Simulation summary

unimolecular gas-phase decomposition of the rearranged CoOI2 monocation to CoI2 + O⁺ / ωB97M-V//ωB97X-D3(BJ) (remark: not checked against measurements) / dissociation energy at 0 K 7.21 eV
the gas-phase dissociation Si2H5(NiPr2)⁻ → SiH3SiH2NCH(CH3)2 + iPr⁻, parent molecule: (diisopropylamino)disilane / ωB97M-V//ωB97X-D3(BJ) (remark: not checked against measurements; the ion is at best metastable) / dissociation energy at 0 K 3.06 eV
ZrCl4(PH3)⁻(g) → ZrCl4⁻(g) + PH3(g) / ωB97M-V//ωB97X-D3(BJ) (remark: not checked against measurements) / dissociation energy at 0 K 0.30 eV
the gas-phase dissociation EtCOOH⁺ → CH3CHC(O)OH⁺ + H, parent molecule: propionic acid / ωB97M-V//ωB97X-D3(BJ) (remark: not checked against measurements) / dissociation energy at 0 K 2.12 eV
gas-phase reaction SnH2(OH2)⁻ (weakly bound complex) → SnH2⁻ + H2O / ωB97M-V//ωB97X-D3(BJ) (remark: not checked against measurements) / dissociation energy at 0 K 0.41 eV
dissociation of Ni(PH3)⁺ into Ni and PH3⁺ in the gas phase / ωB97M-V//ωB97X-D3(BJ) (remark: not checked against measurements; unsure, as CCSD(T) disagrees; the double hybrid and the other functionals disagree) / dissociation energy at 0 K 4.68 eV
the gas-phase dissociation InEtCl2⁻ → InEtCl⁻ + Cl / ωB97M-V//ωB97X-D3(BJ) (remark: not checked against measurements) / dissociation energy at 0 K 3.50 eV
gas-phase dissociation Hf(SiMe3)Cl3⁺ → Hf(SiMe3)Cl2 + Cl⁺ / ωB97M-V//ωB97X-D3(BJ) (remark: not checked against measurements) / dissociation energy at 0 K 10.54 eV
the gas-phase dissociation CF3CF=CHF⁻ → CHF=CF⁻ + CF3, parent molecule: (Z)-1,2,3,3,3-pentafluoropropene / ωB97M-V//ωB97X-D3(BJ) (remark: not checked against measurements; the ion is twisted about the double bond; the ion is at best metastable) / dissociation energy at 0 K 2.65 eV
gas-phase dissociation ZrCl3(StBu)⁺ → ZrCl2(StBu)⁺ + Cl / ωB97M-V//ωB97X-D3(BJ) (remark: not checked against measurements) / dissociation energy at 0 K 2.68 eV
gas-phase dissociation GeCl3(Me-amd)⁻ → GeCl3 + Me-amd⁻, Me-amd: N,N'-dimethylacetamidinato / ωB97M-V//ωB97X-D3(BJ) (remark: not checked against measurements) / dissociation energy at 0 K 2.84 eV
gas-phase bond cleavage in MoBr2(CO)2⁻ yielding MoBr(CO)2 + Br⁻ / ωB97M-V//ωB97X-D3(BJ) (remark: not checked against measurements; a ground state's spin is unsure) / dissociation energy at 0 K 2.95 eV
removal of one neutral oxygen atom from gaseous ScOF⁻ to leave ScF⁻ / ωB97M-V//ωB97X-D3(BJ) (remark: not checked against measurements) / dissociation energy at 0 K 6.88 eV
the gas-phase dissociation SbH⁻ → Sb + H⁻ / ωB97M-V//ωB97X-D3(BJ) (remark: not checked against measurements) / dissociation energy at 0 K 3.02 eV
gas-phase bond cleavage in CCl2I2⁻ yielding CCl2I + I⁻ / ωB97M-V//ωB97X-D3(BJ) (remark: not checked against measurements) / dissociation energy at 0 K 0.42 eV
loss of neutral OH from gas-phase La(OH)⁺ to give La⁺ / ωB97M-V//ωB97X-D3(BJ) (remark: not checked against measurements; an atom's spin-orbit lowering may be too small) / dissociation energy at 0 K 5.55 eV
gas-phase dissociation TiF4(PH3)⁺ (in loosely held pieces) → TiF4⁺ + PH3 / ωB97M-V//ωB97X-D3(BJ) (remark: not checked against measurements) / dissociation energy at 0 K 4.90 eV
the gas-phase dissociation MoCl2(CO)2⁻ → MoCl(CO)2⁻ + Cl / ωB97M-V//ωB97X-D3(BJ) (remark: not checked against measurements) / dissociation energy at 0 K 4.45 eV
Fe⁺ + S dissociation channel of isolated FeS⁺ / ωB97M-V//ωB97X-D3(BJ) (remark: not checked against measurements; a ground state's spin is unsure) / dissociation energy at 0 K 2.93 eV
gas-phase dissociation Nb(NtBu)(NEt2)3⁺ → Nb(NEt2)3⁺ (rearranged) + NtBu / ωB97M-V//ωB97X-D3(BJ) (remark: not checked against measurements) / dissociation energy at 0 K 3.74 eV
gas-phase dissociation InMe(SiH3)⁻ → InMe⁻ + SiH3 / ωB97M-V//ωB97X-D3(BJ) (remark: not checked against measurements) / dissociation energy at 0 K 2.65 eV
the gas-phase dissociation TiF(NH2)⁺ → TiF⁺ + NH2 / ωB97M-V//ωB97X-D3(BJ) (remark: not checked against measurements) / dissociation energy at 0 K 3.83 eV
gas-phase dissociation GeCl2(OEt)⁺ → GeCl2 + OEt⁺ (rearranged) / ωB97M-V//ωB97X-D3(BJ) (remark: not checked against measurements) / dissociation energy at 0 K -0.04 eV
reaction PCl2(SH)⁺(g) → PCl2(g) + SH⁺(g) / ωB97M-V//ωB97X-D3(BJ) (remark: not checked against measurements) / dissociation energy at 0 K 3.78 eV
gas-phase dissociation Ge(CH2SiMe3)Cl3⁺ → Ge(CH2SiMe3)Cl2 + Cl⁺ / ωB97M-V//ωB97X-D3(BJ) (remark: not checked against measurements) / dissociation energy at 0 K 7.42 eV
reaction CrO(OH)⁺(g) → CrO(g) + OH⁺(g) / ωB97M-V//ωB97X-D3(BJ) (remark: not checked against measurements) / dissociation energy at 0 K 8.76 eV
gas-phase dissociation CuCl(PMe3)⁺ → Cu(PMe3)⁺ + Cl / ωB97M-V//ωB97X-D3(BJ) (remark: not checked against measurements; the double hybrid and the other functionals disagree) / dissociation energy at 0 K 1.71 eV
gas-phase dissociation Ni(EtCp)F⁺ → NiF⁺ + EtCp / ωB97M-V//ωB97X-D3(BJ) (remark: not checked against measurements; spin-contaminated) / dissociation energy at 0 K 4.51 eV
gas-phase dissociation ZnH(NHtBu)⁺ → Zn(NHtBu) + H⁺ / ωB97M-V//ωB97X-D3(BJ) (remark: not checked against measurements) / dissociation energy at 0 K 9.14 eV
gas-phase dissociation ZrCl2(OtBu)⁻ → ZrCl(OtBu) + Cl⁻ / ωB97M-V//ωB97X-D3(BJ) (remark: not checked against measurements; a ground state's spin is unsure) / dissociation energy at 0 K 2.80 eV
gas-phase dissociation ZnH(OMe)⁻ → Zn(OMe)⁻ + H / ωB97M-V//ωB97X-D3(BJ) (remark: not checked against measurements; the ion is at best metastable) / dissociation energy at 0 K 1.68 eV
gas-phase unimolecular decomposition of the CF3CH2CHF2 cation to CHF2CHCF3 + H⁺, parent molecule: 1,1,1,3,3-pentafluoropropane / ωB97M-V//ωB97X-D3(BJ) (remark: not checked against measurements; the ion is at best metastable) / dissociation energy at 0 K 5.92 eV